yttrium monochloride (space group R-3m), two-dimensional (2D) nanosheet, 3 layers | LDA | work function Φ 5.05 eV
cobalt nickel silicide (CoNiSi4) (space group R-3m), (11-20) surface, 7.5 Å film | vdW-DF-C09 | work function Φ 4.94 eV
La-Ni-Ga-Al compound La2Ni2Ga3Al (space group Cmmm), (100) surface, 4.2 Å film | PBE | work function Φ 3.42 eV
GeSe2, (110) film, about 7 Å thick, with S for the outermost Se | r²SCAN | work function Φ 4.99 eV
hexagonal hafnium diboride (11-20), 6.3 Å film | LDA | work function Φ 4.51 eV; vs expt.: HfB2 (P6/mmm): work function = 3.85 eV
Ru-Rh compound RuRh (space group R-3m), (11-20) surface, 6.7 Å film | PBEsol | work function Φ 4.48 eV
Ni-In-Sn compound Ni2InSn (space group Fm-3m), (110) surface, 6.7 Å film | vdW-DF-C09 | work function Φ 4.38 eV
thorium diantimonide (100) (space group P4/nmm), 6.5 Å film | PBEsol | work function Φ 4.03 eV
zirconium disilicide (001) (space group Fddd), 11.2 Å film | r²SCAN | work function Φ 3.31 eV; vs expt.: ZrSi2 (Cmcm): work function = 3.95 eV
face-centered cubic copper (110), 6.2 Å film | PBEsol | work function Φ 4.45 eV; vs expt.: work function = 4.7 eV (fcc, (110) face)
Co-Fe compound CoFe, (110) slab, about 8 Å thick, with Al for the outermost Fe | r²SCAN | work function Φ 4.68 eV
B1 hafnium(III) nitride (110), 9.6 Å film | LDA | work function Φ 3.82 eV; vs expt.: HfN (Fm-3m): work function = 3.7 eV